Simulation summary

Ru2Zr3Mg [P4/mmm], ruthenium-99 Mössbauer spectra / r2SCAN / Ru Mössbauer isomer shift with respect to ruthenium metal: -0.01 mm/s / ruthenium nuclear quadrupole coupling e²Qq: -0.20 mm/s / V_zz(Ru): -2.64 ×10²¹ V/m² / Ru quadrupolar asymmetry parameter η_Q: 0.00
InRuCsH6 [P312], ruthenium-99 Mössbauer spectra / r2SCAN / Ru Mössbauer isomer shift with respect to ruthenium metal: -0.19 mm/s / ruthenium nuclear quadrupole coupling e²Qq: -0.01 mm/s / V_zz(Ru): -0.107 ×10²¹ V/m² / Ru quadrupolar asymmetry parameter η_Q: 0.00
RuPdGa2 [P4/mmm], 99Ru Mössbauer spectrum / r2SCAN / Ru Mössbauer isomer shift with respect to ruthenium metal: -0.69 mm/s / ruthenium nuclear quadrupole coupling e²Qq: 0.05 mm/s / V_zz(Ru): 0.59 ×10²¹ V/m² / Ru quadrupolar asymmetry parameter η_Q: 0.00
Ti3RuPd4 [P4/mmm], 99Ru Mössbauer spectrum / r2SCAN / Ru Mössbauer isomer shift with respect to ruthenium metal: -0.02 mm/s / ruthenium nuclear quadrupole coupling e²Qq: -0.36 mm/s / V_zz(Ru): -4.59 ×10²¹ V/m² / Ru quadrupolar asymmetry parameter η_Q: 0.00
RuInSr2O6 [C2/m], ruthenium-99 Mössbauer spectra / r2SCAN / Ru Mössbauer isomer shift with respect to ruthenium metal: 0.05 mm/s / ruthenium nuclear quadrupole coupling e²Qq: 0.04 mm/s / V_zz(Ru): 0.49 ×10²¹ V/m² / Ru quadrupolar asymmetry parameter η_Q: 0.74
CaCoRuP2 [I-4m2], 99Ru Mössbauer spectrum / r2SCAN / Ru Mössbauer isomer shift with respect to ruthenium metal: -0.27 mm/s / ruthenium nuclear quadrupole coupling e²Qq: 0.17 mm/s / V_zz(Ru): 2.15 ×10²¹ V/m² / Ru quadrupolar asymmetry parameter η_Q: 0.00
RuFe3 [P4/mmm], ruthenium-99 Mössbauer spectra / r2SCAN / Ru Mössbauer isomer shift with respect to ruthenium metal: -0.11 mm/s / ruthenium nuclear quadrupole coupling e²Qq: -0.36 mm/s / V_zz(Ru): -4.62 ×10²¹ V/m² / Ru quadrupolar asymmetry parameter η_Q: 0.00
RhRu2Sc3 [P4/mmm], ruthenium-99 Mössbauer spectra / r2SCAN / Ru Mössbauer isomer shift with respect to ruthenium metal: -0.11 mm/s / ruthenium nuclear quadrupole coupling e²Qq: 0.09 mm/s / V_zz(Ru): 1.16 ×10²¹ V/m² / Ru quadrupolar asymmetry parameter η_Q: 0.00
PtRu2Zr3 [P4/mmm], ruthenium-99 Mössbauer spectra / r2SCAN / Ru Mössbauer isomer shift with respect to ruthenium metal: -0.02 mm/s / ruthenium nuclear quadrupole coupling e²Qq: 0.15 mm/s / V_zz(Ru): 1.97 ×10²¹ V/m² / Ru quadrupolar asymmetry parameter η_Q: 0.00
RuCoP [P4/nmm], ruthenium-99 Mössbauer spectra / r2SCAN / Ru Mössbauer isomer shift with respect to ruthenium metal: -0.65 mm/s / ruthenium nuclear quadrupole coupling e²Qq: -0.86 mm/s / V_zz(Ru): -11.1 ×10²¹ V/m² / Ru quadrupolar asymmetry parameter η_Q: 0.00
PtRuNi2 [P4/mmm], ruthenium-99 Mössbauer spectra / r2SCAN / Ru Mössbauer isomer shift with respect to ruthenium metal: 0.01 mm/s / ruthenium nuclear quadrupole coupling e²Qq: -0.05 mm/s / V_zz(Ru): -0.60 ×10²¹ V/m² / Ru quadrupolar asymmetry parameter η_Q: 0.00
Ir2RuV [Ama2], ruthenium-99 Mössbauer spectra / r2SCAN / Ru Mössbauer isomer shift with respect to ruthenium metal: -0.03 mm/s / ruthenium nuclear quadrupole coupling e²Qq: -0.19 mm/s / V_zz(Ru): -2.50 ×10²¹ V/m² / Ru quadrupolar asymmetry parameter η_Q: 0.42
KRu2O6 [P-31m], 99Ru Mössbauer spectrum / r2SCAN / Ru Mössbauer isomer shift with respect to ruthenium metal: 0.17 mm/s / ruthenium nuclear quadrupole coupling e²Qq: -0.12 mm/s / V_zz(Ru): -1.58 ×10²¹ V/m² / Ru quadrupolar asymmetry parameter η_Q: 0.33
PtRu [Pmmn], ruthenium-99 Mössbauer spectra / r2SCAN / Ru Mössbauer isomer shift with respect to ruthenium metal: -0.16 mm/s / ruthenium nuclear quadrupole coupling e²Qq: 0.03 mm/s / V_zz(Ru): 0.41 ×10²¹ V/m² / Ru quadrupolar asymmetry parameter η_Q: 0.51
Ir2RuCr [Pmm2], ruthenium-99 Mössbauer spectra / r2SCAN / Ru Mössbauer isomer shift with respect to ruthenium metal: -0.06 mm/s / ruthenium nuclear quadrupole coupling e²Qq: 0.18 mm/s / V_zz(Ru): 2.28 ×10²¹ V/m² / Ru quadrupolar asymmetry parameter η_Q: 0.54
ZrRuPtZn [F-43m], 99Ru Mössbauer spectrum / r2SCAN / Ru Mössbauer isomer shift with respect to ruthenium metal: -0.52 mm/s / ruthenium nuclear quadrupole coupling e²Qq: 0.00 mm/s
BaGeRuO5 [C2/c], ruthenium-99 Mössbauer spectra / r2SCAN / Ru Mössbauer isomer shift with respect to ruthenium metal: -0.34 mm/s / ruthenium nuclear quadrupole coupling e²Qq: 0.35 mm/s / V_zz(Ru): 4.49 ×10²¹ V/m² / Ru quadrupolar asymmetry parameter η_Q: 0.93
Al3RuZr3Si2 [P-62m], ruthenium-99 Mössbauer spectra / r2SCAN / Ru Mössbauer isomer shift with respect to ruthenium metal: -0.15 mm/s / ruthenium nuclear quadrupole coupling e²Qq: 0.15 mm/s / V_zz(Ru): 1.88 ×10²¹ V/m² / Ru quadrupolar asymmetry parameter η_Q: 0.00
Y2Co2Ru [C2/c], 99Ru Mössbauer spectrum / r2SCAN / Ru Mössbauer isomer shift with respect to ruthenium metal: 0.08 mm/s / ruthenium nuclear quadrupole coupling e²Qq: -0.26 mm/s / V_zz(Ru): -3.31 ×10²¹ V/m² / Ru quadrupolar asymmetry parameter η_Q: 0.57
RhRuZrMg [P4mm], ruthenium-99 Mössbauer spectra / r2SCAN / Ru Mössbauer isomer shift with respect to ruthenium metal: -0.23 mm/s / ruthenium nuclear quadrupole coupling e²Qq: 0.07 mm/s / V_zz(Ru): 0.96 ×10²¹ V/m² / Ru quadrupolar asymmetry parameter η_Q: 0.00
Na2RuOsO6 [P21/c], 99Ru Mössbauer spectrum / r2SCAN / Ru Mössbauer isomer shift with respect to ruthenium metal: -0.11 mm/s / ruthenium nuclear quadrupole coupling e²Qq: 0.06 mm/s / V_zz(Ru): 0.71 ×10²¹ V/m² / Ru quadrupolar asymmetry parameter η_Q: 0.82
Sr2RuN3 [C2/c], 99Ru Mössbauer spectrum / r2SCAN / Ru Mössbauer isomer shift with respect to ruthenium metal: 0.19 mm/s / ruthenium nuclear quadrupole coupling e²Qq: 0.73 mm/s / V_zz(Ru): 9.44 ×10²¹ V/m² / Ru quadrupolar asymmetry parameter η_Q: 0.70
Hf2Fe3Ru [P63/mmc], 99Ru Mössbauer spectrum / r2SCAN / Ru Mössbauer isomer shift with respect to ruthenium metal: 0.16 mm/s / ruthenium nuclear quadrupole coupling e²Qq: -0.39 mm/s / V_zz(Ru): -5.00 ×10²¹ V/m² / Ru quadrupolar asymmetry parameter η_Q: 0.00
LaRuRhP2 [I-4m2], 99Ru Mössbauer spectrum / r2SCAN / Ru Mössbauer isomer shift with respect to ruthenium metal: -0.40 mm/s / ruthenium nuclear quadrupole coupling e²Qq: 0.00 mm/s
Ru4Ca3Ge4 [I-43m], ruthenium-99 Mössbauer spectra / r2SCAN / Ru Mössbauer isomer shift with respect to ruthenium metal: -0.38 mm/s / ruthenium nuclear quadrupole coupling e²Qq: -0.34 mm/s / V_zz(Ru): -4.40 ×10²¹ V/m² / Ru quadrupolar asymmetry parameter η_Q: 0.00
RuCaB4 [Pbam], ruthenium-99 Mössbauer spectra / r2SCAN / Ru Mössbauer isomer shift with respect to ruthenium metal: -0.17 mm/s / ruthenium nuclear quadrupole coupling e²Qq: -0.15 mm/s / V_zz(Ru): -1.99 ×10²¹ V/m² / Ru quadrupolar asymmetry parameter η_Q: 0.92
Al4Au3RuLa2 [P-4m2], ruthenium-99 Mössbauer spectra / r2SCAN / Ru Mössbauer isomer shift with respect to ruthenium metal: -0.40 mm/s / ruthenium nuclear quadrupole coupling e²Qq: -0.08 mm/s / V_zz(Ru): -0.99 ×10²¹ V/m² / Ru quadrupolar asymmetry parameter η_Q: 0.00
CaBi2RuO8 [P2/m], 99Ru Mössbauer spectrum / r2SCAN / Ru Mössbauer isomer shift with respect to ruthenium metal: -0.06 mm/s / ruthenium nuclear quadrupole coupling e²Qq: 0.72 mm/s / V_zz(Ru): 9.35 ×10²¹ V/m² / Ru quadrupolar asymmetry parameter η_Q: 0.46
RuCoZr2 [Fm-3m], ruthenium-99 Mössbauer spectra / r2SCAN / Ru Mössbauer isomer shift with respect to ruthenium metal: 0.20 mm/s / ruthenium nuclear quadrupole coupling e²Qq: 0.00 mm/s
RuSrSi2 [P21/m], ruthenium-99 Mössbauer spectra / r2SCAN / Ru Mössbauer isomer shift with respect to ruthenium metal: -0.30 mm/s / ruthenium nuclear quadrupole coupling e²Qq: 0.28 mm/s / V_zz(Ru): 3.61 ×10²¹ V/m² / Ru quadrupolar asymmetry parameter η_Q: 0.37
CuIr6Ru [P4/mmm], ruthenium-99 Mössbauer spectra / r2SCAN / Ru Mössbauer isomer shift with respect to ruthenium metal: -0.16 mm/s / ruthenium nuclear quadrupole coupling e²Qq: -0.04 mm/s / V_zz(Ru): -0.57 ×10²¹ V/m² / Ru quadrupolar asymmetry parameter η_Q: 0.00
IrRuZrY [F-43m], ruthenium-99 Mössbauer spectra / r2SCAN / Ru Mössbauer isomer shift with respect to ruthenium metal: -0.20 mm/s / ruthenium nuclear quadrupole coupling e²Qq: 0.00 mm/s